Computed values

r2SCAN meta-GGA gives an O atom (bonded to 2 In and 1 Ga; 2.82 Å from the defect) at an O vacancy holding one H (charge -1; as H on metal; the missing O was bonded to 3 In; nearest metals In at 1.7 Å, In at 1.7 Å, In at 2.2 Å, Zn at 3.1 Å and Zn at 3.3 Å) in InGaZnO4 (amorphous, low density, 4.75 g/cm³) (remark: not checked against measurements; a learned potential made the glass; it may ionize in a larger cell; metals trap two of the electrons, and in HSE06 such forms are almost never as stable as charge +1; without the cell's charged background, about 0.2 eV higher per unit of positive charge; with the core hole its sign may differ) an O 1s BE shift (initial state only) vs. mean O BE of the defect-free film of -0.41 eV and an initial-state O 1s core-level shift (CLS) from the same atom's binding energy in the pristine structure of 0.23 eV.
PBEsol on HSE06 geometries predicts that Cr incorporated on the Al sublattice in wurtzite AlN (space group #186) (charge +1, spin 1, about C3v symmetry, nucleus: Al with 4 N at 1.88 to 1.93 Å, 3.13 Å from the atom with the most spin, mean of 6 alike) has a quadrupole coupling constant C_Q(²⁷Al) of 3.99 MHz and a spin density integrated over the atom's Voronoi cell of 0.007 electrons.
r2SCAN with HSE06 band edges gives Si in an interstitial position in cubic Sc2O3 (best-case growth conditions for incorporation, μ_Si = 0 eV with the elemental standard state as zero) (remark: a lower state may be missing; not checked against measurements) a formation energy E_f of the defect with charge +1 for a Fermi level at the top of the valence band of 1.25 eV.
HSE06 hybrid DFT gives interstitial O near the interface of HfO2/SiO2 on Si(001) (model 2) (3.2 Å into the amorphous HfO2 from interface 3, the second interface of SiO2 with HfO2, bonded to 1 Hf + 1 Si at charge -2) (remark: one site in one model; shallow levels aren't counted; includes a wider rearrangement of the stack; the defect moves or rebonds away from this site) a stable charge state throughout the Si band gap of -2 e.